Simulation summary

r2SCAN+rVV10 predicts that C9H14Cl2OTi (P21) has an electron effective mass at 13° from the a axis of 26 m0, a m_e* along b of 28 m0 and an electron effective mass along a direction 13° from the reciprocal axis c* of 40 m0.
r²SCAN predicts that K3TmNb2O8 (P-3m1, No. 164) has an electron eff. mass (ab plane) of 1.0 m0 and a c-axis electron effective mass of 2.0 m0.
r2SCAN+rVV10 predicts that Rb5InBr6 (C2/m, No. 12) has an electron effective mass at 4° from the a axis of 0.79 m0, a m_e* along b of 0.83 m0 and an electron effective mass along a direction 4° from the reciprocal axis c* of 2.1 m0.
r2SCAN+U gives MnUO4 (Cmmm, No. 65) a c-axis electron effective mass of 5.5 m0, a m_e* along b of 10 m0 and an electron effective mass along a of 37 m0.
r²SCAN gives Ca3Al2As4 (C2/c, No. 15) an effective electron mass at 4° to the c direction of 0.56 m0, a m_e* along b of 1.3 m0 and an electron effective mass at 4° from the normal to the bc plane of 1.5 m0.
r²SCAN predicts that NaS2 (I-42d, No. 122) has an electron eff. mass (ab plane) of 2.0 m0 and a c-axis electron effective mass of 3.7 m0.
r²SCAN gives AmPO4 (P2_1/c, No. 14) an electron effective mass at 5° from the a axis of 8.9 m0 and an electron effective mass along a direction 5° from the reciprocal axis c* of 40 m0.
r2SCAN+U gives Na2Fe(PO4)F (Pbcn, No. 60) an electron effective mass along a of 4.1 m0, a c-axis electron effective mass of 5.1 m0 and a m_e* along b of 5.3 m0.
r2SCAN+rVV10 predicts that RaEuCl4 (P4/mmm, No. 123) has an electron eff. mass (ab plane) of 0.48 m0 and a c-axis electron effective mass of 0.53 m0.
r2SCAN+rVV10 predicts that RbKNa2Se2 (P4mm, No. 99) has an electron eff. mass (ab plane) of 0.28 m0 and a c-axis electron effective mass of 0.27 m0.
r²SCAN predicts that Ba2La2Cu2Ti2O11 (P4/mmm, No. 123) has an electron eff. mass (ab plane) of 0.67 m0 and a c-axis electron effective mass of 42 m0.
r²SCAN predicts that monazite-type BiPO4 (P21/c) has an electron effective mass at 17° from the a axis of 0.53 m0, an electron effective mass along a direction 17° from the reciprocal axis c* of 0.98 m0 and a m_e* along b of 1.1 m0.